Q: What does HSE06 hybrid DFT give for interstitial boron in luzonite-type AlGa3As4 (atomically ordered alloy)?
A: The distance from the B atom to its nearest neighbour, Ga (charge +1) is 1.96 Å and the distance from the B atom to its nearest neighbour, As (charge -1) is 1.94 Å.

Q: What does r2SCAN+rVV10 give for interstitial boron in AlGaSb2 (No. 115) (atomically ordered alloy)?
A: The distance from the B atom to its nearest neighbour, Ga (charge -1) is 2.04 Å.